crystal & symmetry & case & theory & remark & result \\
\hline
a Si dangling bond (backed by two Ge and one O) near the interface of HfO2/SiO2 on Si0.75Ge0.25(001) strained to Si & - & 0.4 Å into the Si0.75Ge0.25 from interface 4, the lower (001) face of Si0.75Ge0.25 against SiO2, total charge -1, reaction: Si-H → H in one of that atom's back bonds & r²SCAN & one path at one site in one model; the same calculation in HSE06 missed its lab check & energy of the transition state relative to the neutral passivated site alone and an electron at the conduction edge of Si0.75Ge0.25 2.28 eV \\
HfO$_{2}$ on Si(001) with a nitrided SiO$_{2}$ interfacial layer & - & mean line of the regular Si atoms inside the amorphous SiO2 on the channel's lower face in a stack & HSE06 ΔSCF & one small model of the interface; the frozen core made Si's shifts 12% too large in test molecules; includes this model's interface dipole & Si 2p core-electron binding energy shift (ΔCEBE), with the average inside the silicon set to zero 3.77 eV \\
interstitial O in amorphous InGaZnO4 of low density (5.53 g/cm³) & - & at a site where it rests at charge 0 as a peroxide ion, with O bonded to Zn at 1.98 Å, In at 2.17 Å, and O bonded to Ga at 1.99 Å, Zn at 2.05 Å, In at 2.57 Å & HSE & a learned potential made the glass; not checked against measurements, and a related check on crystals missed; a single hole may be bound too weakly; one site in one model & (0/1-) thermodynamic transition level below the conduction band edge 0.36 eV; (1-/2-) thermodynamic transition level below the conduction band edge 1.40 eV; (0/1-) thermodynamic transition level above the valence band edge 2.31 eV; (1-/2-) thermodynamic transition level above the valence band edge 1.27 eV \\
β-RuP$_{4}$ & - & - & rev-vdW-DF2 & not checked against measurements & enthalpy of formation (from solid Ru and black phosphorus) -0.5 eV/atom \\
bare Mo(110) & - & reaction [O]* + MoO2Cl2 → Cl* + [O]MoO2Cl* at a full inhibitor layer of butanoic acid (bound by nPrCOOH → C4H7O* + O* + ½ H2; 3.9 per nm²), 1.54 nm² cell, gas at 10 Pa & transition-state theory on r2SCAN+rVV10 & not checked against measurements; the product can fall back, so it assumes a further step that takes 1 s; with estimated vibrations & log₁₀ of the net reaction rate per surface site (s⁻¹) at 250 °C, side reactions ignored 3.7; log₁₀ of the net reaction rate per surface site (s⁻¹) at 400 °C, side reactions ignored -0.2; log₁₀ of the net reaction rate per surface site (s⁻¹) at 550 °C, side reactions ignored -2.7 \\
clean (001) surface of monoclinic WO$_{3}$ & - & ordered monolayer of the phosphonic acid C8H19O3P (R-PO(OH)2 → RPO3H* + H*, R = octyl, H* on a surface anion) & r2SCAN+rVV10 on rev-vdW-DF2 geometries & this kind of calculation missed its lab check; at one density or more, protons moved, so the layer isn't quite the equation's product & packing density with the lower energy per molecule (1.84 vs. 3.69) 1.84 molecules/nm² \\
single Ca adatom on free-standing monolayer h-BN containing a B monovacancy with its 3 edge atoms substituted by O & - & adsorbed state, relaxed & r2SCAN+rVV10 & - & Bader charge on the Ca atom 0.35 e; m$_{Hirshfeld}$(Ca) 0.00 Bohr magnetons; net spin moment 0 Bohr magnetons; nearest-neighbor Ca–O distance 2.51 angstrom \\
GaN(0001) with 75% NH$_{2}$ and 25% NH$_{3}$ on the top-layer Ga sites & - & surface N atom (bonded to 3 H and Ga; donating 3 H bonds to N; level with the surface's top heavy atom; one of 3 alike) & r2SCAN on r2SCAN+rVV10 geometries & the slab has an unscreened polarization field & Q$_{Bader}$ of N (ground state) -1.38 e; final-state partial charge on N from Bader analysis, including the charge of the core hole -1.36 e \\
clean wurtzite ZnO(10$\bar{1}$0) surface & - & ligand transfer O* + Hhfac → O-H* + hfac*, which hands hfac to a top Zn atom (originally bonded to 3 O), A = 1.34 nm² per surface cell & r2SCAN+rVV10 & - & ZPE correction to the adsorption energy before reaction -0.01 eV; zero-point energy correction to the reaction energy, from separated reactants to product 0.00 eV \\
reaction Ti(N(CH3)2)2(NH2)Cl2* → Ti(N(CH3)2)2Cl2* + NH2* on N/Ti-terminated TiN(100) & - & - & harmonic transition-state theory on optB88-vdW//rev-vdW-DF2 & the same calculation in rev-vdW-DF2 missed its lab check on barriers & lg(k$_{fwd}$/s⁻¹) at 200 °C 1.1; lg(k$_{fwd}$/s⁻¹) at 300 °C 3.2; lg(k$_{fwd}$/s⁻¹) at 400 °C 4.7; log10(k$_{rev}$/s⁻¹) at 300 °C, per site at unit coverages 5.4 \\
cyclo[CH$_{2}$CH$_{2}$CH$_{2}$CH$_{2}$CH$_{2}$CH$_{2}$CH$_{2}$CH]* → cyclo[CH$_{2}$CH$_{2}$CH$_{2}$CH$_{2}$CH$_{2}$CH$_{2}$CHCH]* + H* on Al-terminated θ-CuAl$_{2}$(001) & - & - & rev-vdW-DF2 & not checked against measurements & ΔE of reaction with adsorbates at infinite separation 0.20 eV \\
5-layer stack of BN in Ab Ca Ac Ba Ab stacking & - & registry given bottom first, anions in caps & optB86b-vdW & not checked against measurements & average electrostatic potential at the atoms of layer 2 relative to those of layer 1 (layers numbered from the bottom) -114.6 mV; average electrostatic potential at the atoms of layer 3 relative to those of layer 2 (layers numbered from the bottom) -5.9 mV; average electrostatic potential at the atoms of layer 4 relative to those of layer 3 (layers numbered from the bottom) -141.8 mV; average electrostatic potential at the atoms of layer 5 relative to those of layer 4 (layers numbered from the bottom) -26.0 mV \\
gaseous Ge(OMe)⁻ & - & triplet, anion of: methoxogermanium & PBE0-D3(BJ)//ωB97X-D3(BJ) & the singlet is spin-contaminated, so the true gap is probably about twice this & ΔE$_{elec}$(singlet − triplet) 0.21 eV \\
methylated amorphous SiO$_{2}$ with 2.8 Si-CH$_{3}$/nm² and 1.4 OH/nm² (model of SiOCH) & - & reaction Ru(tmm)(CO)3 → Ru(tmm)(CO)2* + CO (Ru(tmm)(CO)3 = tricarbonyl(trimethylenemethane)ruthenium) at a full inhibitor layer of methanesulfonic acid (bound by MeSO3H + OH* → CH3SO3* + H2O; 0.7 per nm²), supercell area 1.45 nm², p$_{gas}$ = 10 Pa & transition-state theory on ωB97M-V//r2SCAN+rVV10 & not checked against measurements; one patch of a glass that a learned potential made; the slab may have a lower form; with estimated vibrations & log₁₀ of the net reaction rate per surface site (s⁻¹) at 150 °C, side reactions ignored -13.9; log₁₀ of the net reaction rate per surface site (s⁻¹) at 250 °C, side reactions ignored -11.3; log₁₀ of the net reaction rate per surface site (s⁻¹) at 350 °C, side reactions ignored -9.6 \\
hydroxylated (0001) surface of α-Al$_{2}$O$_{3}$ with a bridging OH density of 15.3 nm⁻² & - & reaction O-H* + O-SiH2(NHtBu)* → (O)2SiH2* + tBuNH2 (later ligand exchange; following O-H* + SiH2(NHtBu)2 → O-SiH2(NHtBu)* + tBuNH2; the grafted Si is bonded to one O of the surface), lateral cell area of 1.37 nm² & RPBE//r2SCAN+rVV10 & not checked against measurements & reaction energy to the separated products at the best site found -0.36 eV \\
bare tungsten(110) & - & reaction MoO2Cl2 → MoOCl2* + O* at a full inhibitor layer of acetylacetone (enol) (bound by Hacac → C5H7O2* + ½ H2; 2.7 per nm²), supercell area 1.48 nm², p$_{gas}$ = 10 Pa & transition-state theory on optB88-vdW//r2SCAN+rVV10 & not checked against measurements; from a constrained structure, not a true saddle; the rate leaves out the wait in a deeper state, so may be far too fast; the top may be a constrained point on the way into the layer; with estimated vibrations & Arrhenius activation energy for reaction from the adsorbed state (400 °C) 0.54 eV; log10 of the rate constant from the adsorbed state in s⁻¹ at 400 °C 8.1; base-10 logarithm of the reverse rate coefficient in s⁻¹ at 400 °C -4.7; log10 of the reaction probability per impingement at T = 400 °C -4.3 \\
gas-phase reaction Al(NEtMe)3 → Al(NHMe)(NEtMe)2 + C2H4 & - & - & r2SCAN-D4//PBE0-D3(BJ) & not checked against measurements & ΔH(298 K) of reaction 81.2 kJ/mol \\
freestanding ($\bar{1}$11)-oriented monoclinic ZrO$_{2}$ (P21/c) thin film with a thickness of 5 cation layers & - & ε$_{∥}$ = +1.5% (biaxial), no surface passivation & LDA on r2SCAN+rVV10 geometries & not checked against measurements & γ$_{surf}$ (mean of both faces, relative to the equally strained crystal) 1.3 J m-2; ΔE vs. unstrained bulk m-phase (P21/c) 427.2 meV per cation; E$_{bulk}$(parent crystal, same strain) − E$_{bulk}$(monoclinic P21/c, unstrained) 42.7 meV per cation; magnitude of the vacuum-level step across the film 0.00 eV \\
amorphous Ga-Zn oxide (Ga:Zn = 1:1) & - & O atom (bonded to 1 Ga and 3 Zn; 2.78 Å from the defect) at an O vacancy holding two H (charge +2; as one H on metal and a hydroxyl; the missing O was bonded to 2 Ga and 1 Zn; nearest metals Ga at 1.7 Å, Ga at 2.1 Å, Zn at 2.2 Å, Zn at 3.3 Å and Zn at 3.5 Å) & r²SCAN & such values missed their lab check; a learned potential made the glass & oxygen-17 quadrupolar coupling C_Q -2.50 MHz; η$_{Q}$ 0.85 \\
single O atom on hydroxylated monoclinic-phase HfO$_{2}$(001) with a bridging OH density of 7.6 nm⁻² & - & 0.95/nm² coverage & RPBE-D3//r2SCAN+rVV10 & not checked against measurements & E$_{ads}$ (negative for stable adsorption) -2.16 eV; adsorption energy relative to ½ O$_{2}$ 0.74 eV \\
rutile-phase TiO$_{2}$ doped substitutionally with 1 N in place of O and interstitially with 1 H per 8 formula units & - & lowest-energy arrangement identified, zero stress, space group Cm (No. 8), axes of the ideal rutile cell with a ≤ b & DFT-LDA & the same calculation in PBEsol on the r2SCAN+rVV10 structure missed its lab check & optical dielectric constant along the a axis 7.55; electronic dielectric constant ε$_{∞}$ along b 7.67; cc component of the high-frequency dielectric tensor ε$_{∞}$ 8.87 \\
4H-SiC & P6$_{3}$mc, No. 186 & carbon–silicon divacancy, 4H phase, 0 charge state, spin-1 state, on the Si h site and the C k site, near-Cs symmetry & r2SCAN on HSE06 geometries & such values missed their lab check; the ground state is unsure; not corrected for spin contamination; values under 150 MHz may be the supercell's & spin-spin contribution to the zero-field splitting D 1954 MHz; magnitude of the zero-field splitting parameter E (spin-spin contribution only) 77 MHz \\
the reaction Ru(chd)(CO)3* + O* → Ru(chd)(CO)2* + CO2* on Ru(0001) precovered with 7.5 O per nm² & - & 1.59 nm² cell, chd: 1,3-cyclohexadiene & RPBE//rev-vdW-DF2 & the barrier may be too low, as DFT didn't follow the whole path; DFT didn't follow the whole path & barrier height from the separately adsorbed reactants 2.12 eV \\
Cu segregated at the Σ5 (210)[001] symmetric tilt grain boundary in fcc Ir & - & area per solute atom of 0.83 nm² & r²SCAN & this method missed its lab check & E$_{seg}$,min (from a bulk Ir substitutional site, negative if bound) -0.21 eV \\